Simulation summary

## NiLuP (F-43m), neutral lutetium vacancy, 24-atom cell
PBEsol results
remark: doubtful: the moment doesn't fit the electron count, so bands are partly filled on this k-mesh
net spin moment of the cell: 1.591 μB
largest spin moment on one atom: 0.314 μB

## GaAgAsBr (Cc)
PBEsol results
remark: doubtful
density of states within about 0.2 eV of the Fermi level: 0.012 states/eV per atom

## K2MgCl4 (I4/mmm)
PBEsol results
volume: 27 Å³/atom

## SnSiO4 (Cmmm)
LDA results
shear modulus (Hill average): 142.5 GPa
Young's modulus (Hill average): 358.9 GPa

## GaAlIn3As5 (Cm)
PBE0 results
calculated band gap: 1.6 eV

## β-AlF3, silicon at the aluminum position (site 1 of 2), 1 in 6
LDA results
net spin moment of the cell: 0.963 μB
largest spin moment on one atom: 0.745 μB

## NbZr2TiSi4 (Pm)
WC results
density of states within about 0.4 eV of the Fermi level: 0.436 states/eV per atom

## L10 NiCu (P4/mmm), (110) surface, 8.7 Å film
MACE-MPA-0 (machine-learned potential) results
surface energy: 1.9 J/m2